First-principles data

[rev-vdW-DF2] dissociation of adsorbed SiH3SiH into adsorbed SiH3 and SiH on the Si-terminated Mo5Si3(110) surface (remark: this method missed its lab check; the saddle is mainly another motion than the bond's breaking): E_TS − E_IS, with the adsorbed reactant as initial state = 0.46 eV
[ωB97X-D3(BJ)] gaseous Nb(NtBu)H⁺, doublet, cation of: (tert-butylimido)hydridoniobium: ZPVE = 3.620 eV